crystal, space group, system, method, remark, substitutional energy [eV]
NbAs2, C2/m, "V substituting for Nb, 1 in 16", hybrid DFT (HSE06), doubtful: it includes the strain energy of another functional's geometry, 0.75